Computed values

formula, case, theory, TS bond length of the new B-Si bond [Å], TS bond length of the new C-Si bond [Å], TS bond length of the scissile B-C bond [Å]
otherwise Cl-passivated Si(001)-(2 × 1) surface, "reaction B(CH3)3(g) → B(CH3)2* + CH3* (dissociative adsorption) at the two atoms of one dimer (bare Si and bare Si), lateral cell size 2.36 nm²", r2SCAN+rVV10, 3.01, 2.48, 1.62